Calculations on the reaction O-H* + Ru(EtCp)(dmpd) → O-Ru(EtCp)* + Hdmpd (Ru(EtCp)(dmpd) = (2,4-dimethylpentadienyl)(ethylcyclopentadienyl)ruthenium) at a full inhibitor layer of (dimethylamino)trimethylsilane (bound by SiMe3(NMe2) + H* → SiC3H9* + C2H7N; 0.7 per nm²) on amorphous SiO2 with a methylated surface, used as a model of SiOCH, having 2.8 Si-CH3 and 1.4 OH per square nanometer (1.45 nm² cell) with ωB97M-V//r2SCAN+rVV10 (remark: not checked against measurements; one patch of a glass that a learned potential made; the slab may have a lower form) yield a reaction energy to the adsorbed products, relative to the separated reactants of 0.05 eV and an E(separated products) − E(separated reactants) of 1.60 eV.
With DD-PBE0 on HSE06 geometries, we obtain for interstitial Ga in InGaZnO4 (space group P2/m) (Ga and Zn ordered in rows, charge +2, spin 1/2, about Cs symmetry, nucleus: In with 4 O at 2.07 to 2.12 Å, 2 Ga at 2.47 to 2.92 Å and 2 Zn at 2.89 Å, part of the defect and with the most spin) (remark: this charge is never the stable one; the isotropic part lacks core polarization) a ¹¹⁵In isotropic hyperfine constant of 3632 MHz and an axial component of the ¹¹⁵In hyperfine tensor, (A∥ − a_iso)/2 of 81.9 MHz.
Calculations on Mo/W(2 ML)/Ta(110) (single adatom, pseudomorphic film) with r2SCAN+rVV10 (remark: the added element's arrangement is assumed) yield a shortest interatomic distance to W at the equilibrium adsorption site (lowest in energy) of 2.45 angstrom, a height h at the preferred adsorption site, above the top atom of the clean surface of 1.76 angstrom, a Bader charge in the most favourable adsorption site of -0.15 e and an abs(ms) of the adatom from Hirshfeld partitioning, lowest-energy adsorption site of 0.00 μB.
Calculations on the reaction OH* + aniline → NHPh* + H2O (surface group's replacement) on α-phase Al2O3(0001) surface after hydroxylation, with an areal density of bridging OH of 15.3 nm⁻² (1.37 nm² cell) with r2SCAN+rVV10 yield a Bader charge of the reacting O atom at the transition state of -1.42 e, a Bader charge of the reacting N atom at the transition state of -1.41 e and a Bader charge of the reacting H atom at the transition state of 0.58 e.
Calculations on the band of the antisymmetric stretch of H bonded to Ge and Si (one mode per cell) at the reacting site after the step Ge2H6(g) → Ge2H5* + H* (at neighbouring atoms of two dimers in one row (bare Si and bare Si)) on bare silicon (001) surface with a 2×1 reconstruction (2.4 nm² cell) with rev-vdW-DF2 (remark: the product may have lower forms) yield a harmonic vibrational frequency of 1484 1/cm.
Calculations on gaseous Mo(CO)3(PF3) (name: tricarbonyl(trifluorophosphine)molybdenum) with ωB97M-V//ωB97X-D3(BJ) (remark: not checked against measurements; far from the other functionals) yield an adiabatic ionization energy (AIE) of 7.81 eV.
With transition-state theory on r2SCAN+rVV10, we obtain for the reaction IMe → C5H7N2* + H* (by C-H scission; IMe = 1,3-dimethylimidazol-2-ylidene) on clean Cu(111) surface (0.88 nm² cell, gas at 10 Pa) (remark: this method missed its lab check on sticking probabilities; assumes that the H is carried off) a log10(r_net / s⁻¹) per site at 150 °C, competing reactions neglected of 1.2, a log10(r_net / s⁻¹) per site at 250 °C, competing reactions neglected of 3.3, a log10(r_net / s⁻¹) per site at 350 °C, competing reactions neglected of 4.2 and a log10(r_net / s⁻¹) per site at 450 °C, competing reactions neglected of 4.1.
Calculations on the gas-phase reaction SiMe3(NH2) → SiMe2(NH2) + Me with r2SCAN-D4//PBE0-D3(BJ) yield a DH_298 (bond dissociation enthalpy) of 350.6 kJ/mol.
Calculations on F on O's site next to F on O's site in monoclinic HfO2 (space group P21/c) (in its lowest form at each charge) with DFT-HSE06 (remark: the supercell may bias an open shell's anisotropy; not checked against measurements) yield a ∂E^f/∂ε_biax, (001) plane, tensile ε > 0, q = -1, EF = VBM of 4 meV/% and a first derivative of the defect formation energy with respect to tensile strain, [100] uniaxial stress, q = -1, Fermi level pinned at the top of the valence band of 35 meV/%.
With DFT-r2SCAN, we obtain for N trapped at a vacancy of Si in TiSi (space group Pnma) (N next to 5 Ti, including the vacancy's formation, N taken from NH3 with release of H2, removed Si referred to the pure element) (remark: not checked against measurements) a solution energy without ZPE correction of 1.71 eV and a solution energy E_sol including zero-point energy of 1.27 eV.
Calculations on Cr(CO)6 adsorbed on bare NiSi(010), in the setting Pnma, whose b is the shortest axis (coverage 0.89 per nm², intact) with vdW-DF2 (remark: the thin slab distorts; the surface is metastable, as it has a lower form; at best metastable, as a reacted form is lower in r2SCAN+rVV10) yield a shortest bond from adsorbate O to surface Si of 1.76 angstrom.
With DFT-HSE06, we obtain for a missing O atom (v_{O}) in monoclinic zirconia (space group P21/c) (charge -1, spin 1/2, on the O site with 4 Zr at a mean 2.21 Å, about C1 symmetry, nucleus: Zr with 6 O at 2.10 to 2.29 Å, with the most spin) (remark: hardly checked against measurements for such a metal; the orbital term is left out, and may be large; the isotropic part lacks core polarization) a ⁹¹Zr dipolar hyperfine term T (A∥ = a_iso + 2T) of -8.52 MHz.
With DFT-r2SCAN, we obtain for an O atom (bonded to 2 In and 2 Zn; 3.39 Å from the defect) at interstitial H (charge -1; as H on metal; nearest metals Zn at 1.7 Å, In at 2.0 Å, Zn at 3.0 Å, In at 3.0 Å and Zn at 3.5 Å) in amorphous mixed oxide of indium, gallium and zinc in the atomic proportions 2:1:3 (remark: not checked against measurements; a learned potential made the glass; usually not the lowest form at this charge; without the cell's charged background, about 0.2 eV higher per unit of positive charge; with the core hole its sign may differ) an initial-state oxygen 1s core-electron binding energy minus its mean value in the film without defects of -0.06 eV and an initial-state O 1s core-level binding energy shift relative to the same atom in the defect-free structure of -0.02 eV.
With r2SCAN-D4//ωB97X-D3(BJ), we obtain for the reaction Mo(CF3)Cl5(g) + e⁻ → Mo(CF3)Cl4⁺(g, rearranged) + Cl⁻(g) + e⁻ (remark: not checked against measurements) a thermochemical onset at 0 K of 6.67 eV.
Calculations on the reaction CH2CH(CH2)O* → CH2CHCH2* + O* on Mo(111) with r2SCAN+rVV10//rev-vdW-DF2 (remark: not checked against measurements) yield a reaction energy relative to isolated adsorbed species, without coadsorbate interactions of -1.31 eV.
Calculations on TiNBr3* + H* -> TiNBr2* + HBr* on N/Ti-terminated TiN (100) with optB88-vdW//rev-vdW-DF2 (remark: the same calculation in rev-vdW-DF2 missed its lab check; freeing the products takes more than this barrier; only an estimate, as no saddle converged; a reactant or product has no intact minimum) yield a ΔE‡ from the separately adsorbed reactants of 1.46 eV.